| Compound | Space group | Method | ρ × λ (worst axis) [×10⁻¹⁶ Ω m²] |
|---|---|---|---|
| La3Ru2B2N3 | I4/mmm | r2SCAN | 169 |
| Sr2Rh4InGa3 | P-4m2 | r2SCAN | 40.7 |
| Nb4NiRu5 | C2/m | r2SCAN | 30.1 |
| Sr2PtSb2 | C2/m | r2SCAN+rVV10 | 67.5 |